First-principles data

Calculations on MgCdZn2SeS3 [Cm] with WC (remark: doubtful: it includes the strain energy of another functional's geometry) yield an energy of mixing from MgCdZn2Se4 and MgCdZn2S4 in the I-42m structure of 4.076 meV/atom. With WC, we obtain for Zn$_2$CdMgSe$_3$S [Cm, #8] (remark: doubtful: it includes the strain energy of another functional's geometry) an energy of mixing from MgCdZn2Se4 and MgCdZn2S4 in the I-42m structure of 3.538 meV/atom.